DFT results

aqueous cleavage of the Si-O bond of Si(OH)-O at a bridgehead of the cage Si(OSiH2O)3SiH (a cluster model of SiO2) by HF with H3O⁺, 3 further explicit waters, etchant at 1 mol/L, its parts already together, associative path; r2SCAN-D4/SMD//B3LYP-D4 (remark: this method missed its lab check); Gibbs free energy barrier at 25 °C (largest rise from the reactants or any preceding minimum): 69.0 kJ/mol; log₁₀(k_TST/s⁻¹) per bond (25 °C, [preassociated etchant] = 1 M): 0.7
Al-doped polar orthorhombic ZrO2 (Pca2₁) with Al on 6.25% of cation sites and charge-compensating vacancies on 1.56% of O sites, clamped to the polar phase's (111) plane at 0% biaxial strain, in its own lowest orientation, one quasi-random Zr30Al2O63 cell; HSE06 on r2SCAN+rVV10 geometries (remark: not checked against measurements); calculated band gap (counting any defect levels): 5.16 eV
Pd_6 on Si(111) terminated with 1 ML CH3, counted as one CH3 per top Si atom, lowest form found, unreacted with the surface; r2SCAN+rVV10 (remark: this method missed its lab check; may include a change of the surface itself; an atom lies within the surface; rests on an intact structure that is metastable against reacting with the surface); binding energy per atom relative to free atoms (positive = bound): 2.52 eV; reaction energy for dissociation into adsorbed fragments of 3 and 3 atoms: 3.22 eV
reaction Zn(dmap)* → Zn* + dmap* on Ni(111), dmap: 1-dimethylamino-2-propoxide; optB88-vdW//rev-vdW-DF2 (remark: this method puts whole depositions too far uphill); reaction energy with each species adsorbed separately: -0.11 eV
tetragonal (P42/nmc) HfO2 with Zr on 50% of the cation sites, the dopants occupying adjacent cation planes in turn, normal to the c axis of the polar phase, stress-free, Hf16Zr16O64 cell; r2SCAN+rVV10; ECN(Zr): 6.7; average bond length l_av of Zr: 2.155 Å; ECN(Hf): 6.6; average bond length l_av of Hf: 2.140 Å; ECN(O): 3.3; average bond length l_av of O: 2.148 Å
InGaZnO4 (P2/m), Hf on In's site next to a vacancy of O, with its cations ordered, on the In site with 6 O neighbours at a mean 2.19 Å and the O site with 1 Ga + 3 In neighbours at a mean 2.15 Å, net spin 1 μB at charge +2 and 0 μB at charge +1, in a metastable form at charge +1; HISS (remark: one charge is never the lowest (negative U); the pair isn't bound at some charges; such barriers missed their lab check, and real ones can be far lower); classical barrier to electron trapping by the defect in charge state +2, from configuration-coordinate curves: 0.01 eV; ΔE_b for e⁻ capture (Marcus), initial charge state +2: 0.02 eV; classical thermal barrier for hole capture from the 1D configuration-coordinate model, starting charge state +1: 0.86 eV; Marcus barrier height for hole trapping at the defect with charge +1: 1.02 eV
OSG (SiCOH) with two methyl groups per three Si atoms (modeled as Si27C18O45H54), reaction Si-O + NH3 → Si-NH2 + H-O of one molecule with one Si-O bond, at one 1.64 Å bond picked for a low transition state, with the attacked Si bonded to 3 O and 1 C, and the leaving O to 2 Si at an angle of 130° to the bond; rev-vdW-DF2 on r2SCAN+rVV10 geometries (remark: the same calculation in r2SCAN+rVV10 missed its lab check on reaction energies; the glass is a bond-switching model); energy of the product minus that of the free molecule plus the empty glass: 0.21 eV
gaseous Sb(NH2)2, name: diamidoantimony; ωB97X-D3(BJ); Hirshfeld charge on Sb: 0.27 e; charge on each amido ligand (Hirshfeld): -0.13 e; Hirshfeld ρ_s(Sb): 0.82; spin population on each amido ligand from Hirshfeld analysis: 0.09